DFT results

Li4Al3Ge3O12I (P-43n), neutral Ge vacancy, Ge-rich by r²SCAN → change in total magnetization 0.0 Bohr magnetons
Nb1.875Mo0.125O5 (C2/c), random alloy by HSE06 → calculated band gap Eg 2.01 eV
1:2 ordered perovskite barium magnesium niobium oxide, Tb_Ba, at (0, 0, 0), Wyckoff 1a by r2SCAN with HSE06 band edges (remark: further charges may be stable) → zero-phonon line (ZPL) for hole capture at q = 0 3.82 eV, structural relaxation energy after a defect of charge 0 captures a hole 0.64 eV, mean energy of the phonons coupled to hole capture by a centre of charge 0 83 meV, classical hole capture barrier (q = 0) 3.94 eV, emission peak energy for radiative hole capture in charge state 0 3.18 eV, emission FWHM at 300 K for hole capture in charge state 0 0.57 eV
monoclinic NbWTe4 (Cm) by r2SCAN+rVV10 → E_exfol 23.9 meV Å⁻², exfoliation energy 92 meV atom⁻¹, interlayer binding energy without relaxation of the isolated layer 29.3 meV Å⁻², monolayer density of states at the Fermi level 0.26 per eV per atom, monolayer WF 4.99 eV
monoclinic IrSbP (P21/c), (001)-oriented surface, terminated by Sb over P by r²SCAN → perpendicular relaxation of the outermost antimony atoms away from the slab's central plane -0.07 Å
monoclinic Sr2AlGeP (P21/m), (100)-oriented surface, terminated by SrP over Sr, from the bulk band edges by HSE06 → ionization energy 3.21 eV
monoclinic Ba2Ir2Ga2B (C2/m), (100)-oriented surface, terminated by Ga over Ir by r²SCAN → vacuum work function 3.80 eV
rhombohedral CaGa2As2 (R-3m), N_As, at the chemical potential limit most favorable to the defect by r2SCAN with HSE06 band edges (remark: further charges may be stable) → midgap formation energy 1.66 eV
orthorhombic Cu2SnTe3 (Imm2), (011)-oriented surface, terminated by Te over Sn and, on the other side, terminated by Cu over Te by r2SCAN+rVV10 → average surface energy of the two slab faces 0.49 J m-2, tensile surface stress averaged over both faces and all in-plane directions 0.5 N/m
trigonal GeSb4Se7 (P-3m1), Va_Sb, 2d site at (1/3, 2/3, 0.15) by r2SCAN+rVV10 with HSE06 band edges → (0/-) defect level above the top of the valence band 0.00 eV, (0/-) defect level below the bottom of the conduction band 0.39 eV, (-/2-) defect level above the top of the valence band 0.00 eV, (-/2-) defect level below the bottom of the conduction band 0.38 eV, (2-/3-) defect level above the top of the valence band 0.01 eV, (2-/3-) defect level below the bottom of the conduction band 0.38 eV
Na6CdCl8 (Fm-3m), In on Cd's site by r2SCAN with HSE06 band edges (remark: further charges may be stable) → emission FWHM at 300 K for hole capture in charge state -1 0.64 eV
monoclinic hafnium(IV) oxide, Ho_Hf by r2SCAN with HSE06 band edges (remark: 4f levels left out) → (0/-) defect level above the top of the valence band 0.76 eV, (0/-) defect level below the bottom of the conduction band 4.93 eV